First-principles data

Holes in monoclinic TbS2 (P2_1/c, #14) was studied in r2SCAN with spin–orbit coupling (remark: The undoped crystal's own electrons and holes change the coefficient by 10 μV/K or more up to 10¹⁸ per cm³ at 600 K and up to 10¹⁹ at 900 K, and the second set's often at heavier doping and lower temperature too. Those values hang on the gap, and on giving electrons and holes the same relaxation time. r2SCAN usually makes a gap too narrow. In the DFT code and without spin-orbit coupling, HSE06 gives these bands a gap of 1.06 eV), where its maximum S²σ/τ at 300 K equals 28 ×10¹⁰ W/(m K² s), its maximum S²σ/τ at 600 K equals 53 ×10¹⁰ W/(m K² s) and its maximum S²σ/τ at 900 K equals 74 ×10¹⁰ W/(m K² s).